{"compound": "ordered Hf₀.₅Ti₀.₅Pd₂Al", "space_group": "P6̄m2", "method": "PBEsol", "bulk modulus [GPa]": 167}
{"compound": "(100) Sr₂CdPAs surface", "space_group": "Cmc2₁", "system": "d_slab = 8.7 Å", "method": "HISS+SOC", "electron affinity χ [eV]": 2.88}
{"compound": "Ta₈BP₃", "space_group": "P422", "method": "PET-MAD-S 1.6 (machine-learned potential)", "ΔHf [eV/atom]": -0.68}
{"compound": "ScInS3", "system": "sheet", "method": "HSE12", "electron affinity χ [eV]": 3.94}
{"compound": "(100) AlB₂PAs₂ surface", "space_group": "Imm2", "system": "d_slab = 3.5 Å", "method": "WC", "ionization potential (IP) [eV]": 5.59}
{"compound": "Hf₄Zr₂GaBi₂", "space_group": "Amm2", "method": "rev-vdW-DF2", "remark": "doubtful: it includes the strain energy of another functional's geometry", "ΔHf [eV/atom]": -0.36}
{"compound": "ordered In₀.₂Al₀.₆Ga₀.₂Sb", "space_group": "Cm", "method": "r2SCAN+D4", "remark": "doubtful: it includes the strain energy of another functional's geometry", "enthalpy of mixing ΔH_mix from the Imm2 end members InAl₄Sb₅ and InGa₄Sb₅ [meV/atom]": 1.486}
{"compound": "Ti₄Ta₄W₃", "space_group": "C2/m", "method": "HSE06", "remark": "doubtful: it includes the strain energy of another functional's geometry", "ΔHf [eV/atom]": 0.00}
{"compound": "Cu₃AgZn₂Sn₂S₈", "space_group": "P1", "method": "revM06", "remark": "doubtful: it includes the strain energy of another functional's geometry", "enthalpy of mixing ΔH_mix from the Pmc21 end members Cu₂ZnSnS₄ and Ag₂ZnSnS₄ [meV/atom]": 5.433}
{"compound": "Y4As3Sb", "space_group": "Cmmm", "system": "Ge substituting for Sb, 1 in 4", "method": "r²SCAN", "substitutional energy [eV]": 1.14}
{"compound": "MgPdGa", "space_group": "Pnma", "method": "MACE-MPA-0 (machine-learned potential)", "remark": "doubtful: it relaxed to a cell whose proportions differ from the given one's by over 8%", "mean atomic volume [Å^3/atom]": 17.2}
{"compound": "Ac₂Cu₂O₂SeS", "space_group": "Imma", "method": "MACE-MPA-0 (machine-learned potential)", "bulk modulus [GPa]": 67}